Calculated properties

Q: What does r²SCAN with HSE06 band edges give for interstitial Sn in cubic lutetium stannate (Lu2Sn2O7) in No. 227 (in the growth environment that most promotes this defect) (remark: further charges may be stable)?
A: The formation energy with Fermi level at valence band top (charge +3) is -2.40 eV and the formation energy with Fermi level at valence band top (charge +2) is -0.31 eV.

Q: What does r²SCAN with HSE06 band edges give for a Sc-on-Nb antisite defect in wolframite-type scandium orthoniobate (in the growth environment that most promotes this defect) (remark: further charges may be stable)?
A: The formation energy with Fermi level at valence band top (charge +3) is 0.98 eV, the formation energy with Fermi level at valence band top (charge +2) is 1.63 eV, the formation energy with Fermi level at valence band top (charge -1) is 4.77 eV and the formation energy with Fermi level at valence band top (charge -2) is 6.16 eV.

Q: What does r²SCAN with HSE06 band edges give for Y on Sc's site in Y2ScN3 in P-3m1 (in the growth that favours it most)?
A: The formation energy with Fermi level at valence band top (charge 0) is -0.09 eV.

Q: What does r²SCAN with HSE06 band edges give for interstitial O in orthorhombic BT2 (BaTi2O5) in No. 62 (in the growth environment that most promotes this defect)?
A: The formation energy with Fermi level at valence band top (charge +2) is -0.06 eV.

Q: What does r²SCAN with HSE06 band edges give for Ni on Nb's site in NbSbO4 in Pna21 (in the growth that favours it most) (remark: further charges may be stable)?
A: The formation energy with Fermi level at valence band top (charge -1) is 5.71 eV, the formation energy with Fermi level at valence band top (charge -2) is 6.67 eV and the formation energy with Fermi level at valence band top (charge -3) is 7.48 eV.

Task: estimate the r²SCAN with HSE06 band edges result for a Ni dopant on a Te site in rhombohedral tellurium(VI) oxide (TeO3) in No. 167 (at the chemical potentials of the host's decomposition phases).
Answer: formation energy with Fermi level at valence band top (charge -2) 8.87 eV and formation energy with Fermi level at valence band top (charge -3) 12.36 eV

Task: estimate the r²SCAN with HSE06 band edges result for a Ni dopant on a Nb site in fergusonite lutetium orthoniobate in No. 15 (in the growth environment that most promotes this defect) (remark: further charges may be stable).
Answer: formation energy with Fermi level at valence band top (charge +3) 0.84 eV, formation energy with Fermi level at valence band top (charge +2) 0.94 eV, formation energy with Fermi level at valence band top (charge +1) 2.33 eV, formation energy with Fermi level at valence band top (charge 0) 3.63 eV, formation energy with Fermi level at valence band top (charge -1) 5.00 eV and formation energy with Fermi level at valence band top (charge -2) 6.83 eV

Q: What does r²SCAN with HSE06 band edges give for a Mo dopant on a vanadium site in maricite-type VMgAgO4 (at the chemical potentials of the host's decomposition phases) (remark: further charges may be stable)?
A: The formation energy with Fermi level at valence band top (charge +1) is -0.92 eV and the formation energy with Fermi level at valence band top (charge 0) is 2.07 eV.